Simulation summary

La4Al2O9 (#14); DFT (r2SCAN); F_vib including zero-point energy at 50 K: 63 meV atom⁻¹; F_vib including zero-point energy at 100 K: 61 meV atom⁻¹; F_vib including zero-point energy at 200 K: 50 meV atom⁻¹; F_vib including zero-point energy at 298 K: 32 meV atom⁻¹; F_vib including zero-point energy at 600 K: -62 meV atom⁻¹; F_vib including zero-point energy at 1000 K: -241 meV atom⁻¹
TbRh2Ge2 (I4/mmm); DFT (r2SCAN); F_vib including zero-point energy at 50 K: 30 meV atom⁻¹; F_vib including zero-point energy at 100 K: 26 meV atom⁻¹; F_vib including zero-point energy at 200 K: 7 meV atom⁻¹; F_vib including zero-point energy at 298 K: -24 meV atom⁻¹; F_vib including zero-point energy at 600 K: -160 meV atom⁻¹; F_vib including zero-point energy at 1000 K: -400 meV atom⁻¹
InGaAsP (#160); r2SCAN+rVV10; F_vib including zero-point energy at 50 K: 35 meV atom⁻¹; F_vib including zero-point energy at 100 K: 30 meV atom⁻¹; F_vib including zero-point energy at 200 K: 12 meV atom⁻¹; F_vib including zero-point energy at 298 K: -18 meV atom⁻¹; F_vib including zero-point energy at 600 K: -149 meV atom⁻¹; F_vib including zero-point energy at 1000 K: -382 meV atom⁻¹
Rb4CdCl6 (#167); r2SCAN+rVV10; F_vib including zero-point energy at 50 K: 20 meV atom⁻¹; F_vib including zero-point energy at 100 K: 13 meV atom⁻¹; F_vib including zero-point energy at 200 K: -15 meV atom⁻¹; F_vib including zero-point energy at 298 K: -55 meV atom⁻¹; F_vib including zero-point energy at 600 K: -221 meV atom⁻¹; F_vib including zero-point energy at 1000 K: -501 meV atom⁻¹
FeSn(BO3)2 (#2); r2SCAN+U; F_vib including zero-point energy at 50 K: 100 meV atom⁻¹; F_vib including zero-point energy at 100 K: 99 meV atom⁻¹; F_vib including zero-point energy at 200 K: 93 meV atom⁻¹; F_vib including zero-point energy at 298 K: 81 meV atom⁻¹; F_vib including zero-point energy at 600 K: 15 meV atom⁻¹; F_vib including zero-point energy at 1000 K: -123 meV atom⁻¹
K2BaCr2O8 (R-3m); DFT (r2SCAN); F_vib including zero-point energy at 50 K: 65 meV atom⁻¹; F_vib including zero-point energy at 100 K: 62 meV atom⁻¹; F_vib including zero-point energy at 200 K: 47 meV atom⁻¹; F_vib including zero-point energy at 298 K: 24 meV atom⁻¹; F_vib including zero-point energy at 600 K: -83 meV atom⁻¹; F_vib including zero-point energy at 1000 K: -279 meV atom⁻¹
CuCoPdO4 (#74); r2SCAN+U; F_vib including zero-point energy at 50 K: 72 meV atom⁻¹; F_vib including zero-point energy at 100 K: 71 meV atom⁻¹; F_vib including zero-point energy at 200 K: 64 meV atom⁻¹; F_vib including zero-point energy at 298 K: 50 meV atom⁻¹; F_vib including zero-point energy at 600 K: -27 meV atom⁻¹; F_vib including zero-point energy at 1000 K: -184 meV atom⁻¹
Ca2YBiO6 (#146); DFT (r2SCAN); F_vib including zero-point energy at 50 K: 57 meV atom⁻¹; F_vib including zero-point energy at 100 K: 56 meV atom⁻¹; F_vib including zero-point energy at 200 K: 46 meV atom⁻¹; F_vib including zero-point energy at 298 K: 28 meV atom⁻¹; F_vib including zero-point energy at 600 K: -64 meV atom⁻¹; F_vib including zero-point energy at 1000 K: -244 meV atom⁻¹
SrSnV2O8 (#15); DFT (r2SCAN); F_vib including zero-point energy at 50 K: 73 meV atom⁻¹; F_vib including zero-point energy at 100 K: 71 meV atom⁻¹; F_vib including zero-point energy at 200 K: 60 meV atom⁻¹; F_vib including zero-point energy at 298 K: 43 meV atom⁻¹; F_vib including zero-point energy at 600 K: -45 meV atom⁻¹; F_vib including zero-point energy at 1000 K: -217 meV atom⁻¹
Zr2Sb (I4/mmm); DFT (r2SCAN); F_vib including zero-point energy at 50 K: 27 meV atom⁻¹; F_vib including zero-point energy at 100 K: 23 meV atom⁻¹; F_vib including zero-point energy at 200 K: 2 meV atom⁻¹; F_vib including zero-point energy at 298 K: -30 meV atom⁻¹; F_vib including zero-point energy at 600 K: -171 meV atom⁻¹; F_vib including zero-point energy at 1000 K: -417 meV atom⁻¹
Sc3Ni20B6 (Fm-3m); DFT (r2SCAN); F_vib including zero-point energy at 50 K: 50 meV atom⁻¹; F_vib including zero-point energy at 100 K: 49 meV atom⁻¹; F_vib including zero-point energy at 200 K: 38 meV atom⁻¹; F_vib including zero-point energy at 298 K: 19 meV atom⁻¹; F_vib including zero-point energy at 600 K: -81 meV atom⁻¹; F_vib including zero-point energy at 1000 K: -271 meV atom⁻¹
DyPt3B (#99); DFT (r2SCAN); F_vib including zero-point energy at 50 K: 33 meV atom⁻¹; F_vib including zero-point energy at 100 K: 28 meV atom⁻¹; F_vib including zero-point energy at 200 K: 6 meV atom⁻¹; F_vib including zero-point energy at 298 K: -27 meV atom⁻¹; F_vib including zero-point energy at 600 K: -169 meV atom⁻¹; F_vib including zero-point energy at 1000 K: -416 meV atom⁻¹
LaMn2SiN (Cmcm); DFT (r2SCAN); F_vib including zero-point energy at 50 K: 45 meV atom⁻¹; F_vib including zero-point energy at 100 K: 43 meV atom⁻¹; F_vib including zero-point energy at 200 K: 30 meV atom⁻¹; F_vib including zero-point energy at 298 K: 8 meV atom⁻¹; F_vib including zero-point energy at 600 K: -101 meV atom⁻¹; F_vib including zero-point energy at 1000 K: -304 meV atom⁻¹
SrAg2P4O12 (#125); DFT (r2SCAN); F_vib including zero-point energy at 50 K: 88 meV atom⁻¹; F_vib including zero-point energy at 100 K: 85 meV atom⁻¹; F_vib including zero-point energy at 200 K: 75 meV atom⁻¹; F_vib including zero-point energy at 298 K: 57 meV atom⁻¹; F_vib including zero-point energy at 600 K: -28 meV atom⁻¹; F_vib including zero-point energy at 1000 K: -192 meV atom⁻¹
Tm(SeO3)Cl (#62); DFT (r2SCAN); F_vib including zero-point energy at 50 K: 57 meV atom⁻¹; F_vib including zero-point energy at 100 K: 54 meV atom⁻¹; F_vib including zero-point energy at 200 K: 39 meV atom⁻¹; F_vib including zero-point energy at 298 K: 16 meV atom⁻¹; F_vib including zero-point energy at 600 K: -92 meV atom⁻¹; F_vib including zero-point energy at 1000 K: -292 meV atom⁻¹
Ba2Si3O8 (#14); DFT (r2SCAN); F_vib including zero-point energy at 50 K: 84 meV atom⁻¹; F_vib including zero-point energy at 100 K: 82 meV atom⁻¹; F_vib including zero-point energy at 200 K: 71 meV atom⁻¹; F_vib including zero-point energy at 298 K: 54 meV atom⁻¹; F_vib including zero-point energy at 600 K: -31 meV atom⁻¹; F_vib including zero-point energy at 1000 K: -195 meV atom⁻¹